[RPBE] pseudomorphic Ni on Cu(100) (remark: the same calculation in r2SCAN+rVV10 missed its lab check on wetting): incremental formation energy per atom of layer 1 vs. unstrained bulk metal (negative values indicate wetting) = 0.42 eV, layer-resolved formation energy per atom, ML 2, relative to unstrained bulk metal = -0.08 eV, layer-resolved formation energy per atom, ML 3, relative to unstrained bulk metal = 0.01 eV, energy per unit area to cover the bare substrate with one monolayer taken from the bulk metal = 1.00 J m-2, first-layer binding energy per atom with respect to isolated gas-phase atoms (positive if bound) = 3.71 eV, energy cost per atom of placing the first monolayer in the second layer, with the substrate's top layer above it = -0.34 eV
[DFT-PBEsol] pseudomorphic Pd on bare TiN(111), ending in Ti (remark: the same calculation in r2SCAN+rVV10 missed its lab check on wetting; the slab's magnetism may be an artefact): incremental formation energy per atom of layer 1 vs. unstrained bulk metal (negative values indicate wetting) = -1.09 eV, layer-resolved formation energy per atom, ML 2, relative to unstrained bulk metal = 0.38 eV, layer-resolved formation energy per atom, ML 3, relative to unstrained bulk metal = 0.24 eV, energy per unit area to cover the bare substrate with one monolayer taken from the bulk metal = -2.27 J m-2, first-layer binding energy per atom with respect to isolated gas-phase atoms (positive if bound) = 5.54 eV
[RPBE] pseudomorphically strained Ru thin film on an adsorbate-free TiC(100) substrate (remark: the same calculation in r2SCAN+rVV10 missed its lab check on wetting): incremental formation energy per atom of layer 1 vs. unstrained bulk metal (negative values indicate wetting) = 1.08 eV, layer-resolved formation energy per atom, ML 2, relative to unstrained bulk metal = -0.03 eV, layer-resolved formation energy per atom, ML 3, relative to unstrained bulk metal = 0.61 eV, energy per unit area to cover the bare substrate with one monolayer taken from the bulk metal = 1.86 J m-2, first-layer binding energy per atom with respect to isolated gas-phase atoms (positive if bound) = 4.89 eV
[rev-vdW-DF2] pseudomorphic Cu film on V(100) (remark: the same calculation in r2SCAN+rVV10 missed its lab check on wetting): incremental formation energy per atom of layer 1 vs. unstrained bulk metal (negative values indicate wetting) = -0.24 eV, layer-resolved formation energy per atom, ML 2, relative to unstrained bulk metal = -0.09 eV, layer-resolved formation energy per atom, ML 3, relative to unstrained bulk metal = 0.07 eV, energy per unit area to cover the bare substrate with one monolayer taken from the bulk metal = -0.44 J m-2, first-layer binding energy per atom with respect to isolated gas-phase atoms (positive if bound) = 3.84 eV, energy cost per atom of placing the first monolayer in the second layer, with the substrate's top layer above it = 0.99 eV
[r2SCAN+rVV10] pseudomorphic Co on clean cubic TaN(100) (remark: this method missed its lab check on wetting; depends on the slab's thickness, as the crystal is unstable; includes a change of the substrate itself; a soft, vacancy-free slab, unlike the real crystal; the slab's layers can slide, which moves energies by 0.2 eV; the reference is hcp Co, though this method puts fcc lower): incremental formation energy per atom of layer 1 vs. unstrained bulk metal (negative values indicate wetting) = 0.61 eV, layer-resolved formation energy per atom, ML 2, relative to unstrained bulk metal = -0.24 eV, energy per unit area to cover the bare substrate with one monolayer taken from the bulk metal = 1.01 J m-2
[RPBE] pseudomorphic Cu on Fe(100) (remark: the same calculation in r2SCAN+rVV10 missed its lab check on wetting): incremental formation energy per atom of layer 1 vs. unstrained bulk metal (negative values indicate wetting) = -0.15 eV, layer-resolved formation energy per atom, ML 2, relative to unstrained bulk metal = 0.02 eV, layer-resolved formation energy per atom, ML 3, relative to unstrained bulk metal = 0.03 eV, energy per unit area to cover the bare substrate with one monolayer taken from the bulk metal = -0.30 J m-2, first-layer binding energy per atom with respect to isolated gas-phase atoms (positive if bound) = 3.19 eV, energy cost per atom of placing the first monolayer in the second layer, with the substrate's top layer above it = 0.76 eV
[rev-vdW-DF2] pseudomorphic Nb/ML-WSe₂, where ML denotes a single layer of WSe₂ (remark: the same calculation in r2SCAN+rVV10 missed its lab check on wetting): incremental formation energy per atom of layer 1 vs. unstrained bulk metal (negative values indicate wetting) = 2.63 eV, layer-resolved formation energy per atom, ML 2, relative to unstrained bulk metal = -0.23 eV, layer-resolved formation energy per atom, ML 3, relative to unstrained bulk metal = 0.30 eV, energy per unit area to cover the bare substrate with one monolayer taken from the bulk metal = 4.45 J m-2
[rev-vdW-DF2] pseudomorphic Fe film on Au(110) (remark: the same calculation in r2SCAN+rVV10 missed its lab check on wetting; a form with a torn or sheared substrate is lower): incremental formation energy per atom of layer 1 vs. unstrained bulk metal (negative values indicate wetting) = 1.00 eV, energy per unit area to cover the bare substrate with one monolayer taken from the bulk metal = 1.32 J m-2, first-layer binding energy per atom with respect to isolated gas-phase atoms (positive if bound) = 4.03 eV
[r2SCAN+rVV10] pseudomorphic Nb film on Mo(110) (remark: this method missed its lab check on wetting): incremental formation energy per atom of layer 1 vs. unstrained bulk metal (negative values indicate wetting) = -0.41 eV, layer-resolved formation energy per atom, ML 2, relative to unstrained bulk metal = -0.07 eV, layer-resolved formation energy per atom, ML 3, relative to unstrained bulk metal = 0.03 eV, energy per unit area to cover the bare substrate with one monolayer taken from the bulk metal = -0.94 J m-2, first-layer binding energy per atom with respect to isolated gas-phase atoms (positive if bound) = 7.17 eV, energy cost per atom of placing the first monolayer in the second layer, with the substrate's top layer above it = 0.19 eV
[rev-vdW-DF2] pseudomorphic Ni film on Ta(110) (remark: the same calculation in r2SCAN+rVV10 missed its lab check on wetting): incremental formation energy per atom of layer 1 vs. unstrained bulk metal (negative values indicate wetting) = -0.35 eV, layer-resolved formation energy per atom, ML 2, relative to unstrained bulk metal = 0.68 eV, layer-resolved formation energy per atom, ML 3, relative to unstrained bulk metal = 0.36 eV, energy per unit area to cover the bare substrate with one monolayer taken from the bulk metal = -0.73 J m-2, energy cost per atom of placing the first monolayer in the second layer, with the substrate's top layer above it = 0.50 eV
[r2SCAN+rVV10] pseudomorphic Cu film on Ag(110) (remark: this method missed its lab check on wetting): incremental formation energy per atom of layer 1 vs. unstrained bulk metal (negative values indicate wetting) = 0.53 eV, energy per unit area to cover the bare substrate with one monolayer taken from the bulk metal = 0.72 J m-2, first-layer binding energy per atom with respect to isolated gas-phase atoms (positive if bound) = 3.61 eV, energy cost per atom of placing the first monolayer in the second layer, with the substrate's top layer above it = -0.02 eV
[RPBE] pseudomorphic W on TiN(111), with a full layer of O in the places of the next N (remark: the same calculation in r2SCAN+rVV10 missed its lab check on wetting; an idealized termination): incremental formation energy per atom of layer 1 vs. unstrained bulk metal (negative values indicate wetting) = 2.45 eV, layer-resolved formation energy per atom, ML 2, relative to unstrained bulk metal = -0.02 eV, layer-resolved formation energy per atom, ML 3, relative to unstrained bulk metal = 0.59 eV, energy per unit area to cover the bare substrate with one monolayer taken from the bulk metal = 5.08 J m-2, first-layer binding energy per atom with respect to isolated gas-phase atoms (positive if bound) = 5.20 eV
[DFT-PBEsol] pseudomorphic Mo on Rh(111) (remark: the same calculation in r2SCAN+rVV10 missed its lab check on wetting): incremental formation energy per atom of layer 1 vs. unstrained bulk metal (negative values indicate wetting) = 0.17 eV, layer-resolved formation energy per atom, ML 2, relative to unstrained bulk metal = 0.33 eV, layer-resolved formation energy per atom, ML 3, relative to unstrained bulk metal = 0.42 eV, energy per unit area to cover the bare substrate with one monolayer taken from the bulk metal = 0.43 J m-2, first-layer binding energy per atom with respect to isolated gas-phase atoms (positive if bound) = 6.95 eV, energy cost per atom of placing the first monolayer in the second layer, with the substrate's top layer above it = -0.81 eV
[rev-vdW-DF2] pseudomorphic Os film on Ta(100) (remark: the same calculation in r2SCAN+rVV10 missed its lab check on wetting): incremental formation energy per atom of layer 1 vs. unstrained bulk metal (negative values indicate wetting) = -0.31 eV, layer-resolved formation energy per atom, ML 2, relative to unstrained bulk metal = 1.04 eV, layer-resolved formation energy per atom, ML 3, relative to unstrained bulk metal = 0.92 eV, energy per unit area to cover the bare substrate with one monolayer taken from the bulk metal = -0.46 J m-2, first-layer binding energy per atom with respect to isolated gas-phase atoms (positive if bound) = 9.02 eV, energy cost per atom of placing the first monolayer in the second layer, with the substrate's top layer above it = 0.00 eV
[DFT-PBEsol] pseudomorphic Hf/ML-WS₂, where ML denotes a single layer of WS₂ (remark: the same calculation in r2SCAN+rVV10 missed its lab check on wetting): incremental formation energy per atom of layer 1 vs. unstrained bulk metal (negative values indicate wetting) = 1.17 eV, layer-resolved formation energy per atom, ML 2, relative to unstrained bulk metal = -0.24 eV, layer-resolved formation energy per atom, ML 3, relative to unstrained bulk metal = 0.02 eV, energy per unit area to cover the bare substrate with one monolayer taken from the bulk metal = 2.19 J m-2, first-layer binding energy per atom with respect to isolated gas-phase atoms (positive if bound) = 5.89 eV
[RPBE] pseudomorphic Co film on Cu(111) (remark: the same calculation in r2SCAN+rVV10 missed its lab check on wetting): incremental formation energy per atom of layer 1 vs. unstrained bulk metal (negative values indicate wetting) = 0.53 eV, layer-resolved formation energy per atom, ML 2, relative to unstrained bulk metal = -0.13 eV, layer-resolved formation energy per atom, ML 3, relative to unstrained bulk metal = 0.12 eV, energy per unit area to cover the bare substrate with one monolayer taken from the bulk metal = 1.46 J m-2, first-layer binding energy per atom with respect to isolated gas-phase atoms (positive if bound) = 3.82 eV, energy cost per atom of placing the first monolayer in the second layer, with the substrate's top layer above it = -0.19 eV